r²SCAN run on Fe2CsGeAs (I4mm, #107) finished: bulk modulus B = 33 GPa
HSE run on SnZnN2 (P-4m2, #115) finished: smallest HSE06 direct gap between the first and second conduction bands near the band edge (up to 5 eV) = 2.52 eV